Simulation summary

Compound  Symmetry  Theory  Result  experiment
Pd4ZnZr5  P4/mmm  r2SCAN  volume 18.5 Å³ per atom  -
Mn9Al2Si8O24(OH)8  P-1  r2SCAN+U shifted to the HSE06 gap  refractive index at long wavelengths 1.68; electronic permittivity 2.82; refractive index at 589 nm 1.69; birefringence at long wavelengths 0.016; birefringence at 589 nm 0.018; Abbe number 60  refractive index = 1.704 (akatoreite, single crystal, at 589 nm, middle principal value)
Rh2MnSi  P4/mmm  r2SCAN  mean Bader charge (Rh) -0.72 e; mean Bader charge (Mn) 0.90 e; mean Bader charge (Si) 0.54 e  -
Al(OH)2Cl·2H2O  C2/c  r2SCAN+rVV10  formation energy -1.54 eV per atom  -
CoGdSi  P4/nmm  r2SCAN  bulk modulus 92 GPa  -
H8IN4P  P4/nbm  r2SCAN+rVV10  gap slope with pressure 52.1 meV/GPa; theoretical gap slope with log volume -0.57 eV; theoretical least direct gap slope with log volume -0.57 eV; hydrostatic bulk modulus 10.8 GPa  -
At2Lu2Sn  R-3m  r2SCAN+rVV10 shifted to the HSE06 gap  refractive index at 589 nm (across c) 1.81; refractive index at 589 nm (along c) 3.54  -
GaHf2Ti  P4/mmm  r2SCAN  states at the Fermi level per eV per atom of its element (Hf 5d) 0.74; states at the Fermi level per eV per atom of its element (Ti 3d) 0.97; states at the Fermi level per eV per atom of its element (Ga 4s) 0.018; states at the Fermi level per eV per atom of its element (Ga 4p) 0.23  -
ordered AuIn1.5Ga4.5  Immm  r2SCAN  mean Bader charge (Au) -0.89 e; mean Bader charge (In) 0.37 e; mean Bader charge (Ga) 0.08 e  -
Al2(CN2)3  R-3c  r2SCAN  shear modulus 58.4 GPa; Young's modulus 149 GPa; Poisson ratio 0.28; density 2.47 g/cm³; hydrostatic bulk modulus 95.2 GPa; universal anisotropy index 3.3  -
calcium hexafluorophosphate (Ca(PF6)2)  P-4m2  r2SCAN+rVV10  nearest neighbours (P–F) 1.55 Å; nearest neighbours (Ca–F) 2.51 Å  -
ErN6Tm5  C2/m  r2SCAN  distance to the next valence band 0.00 eV  -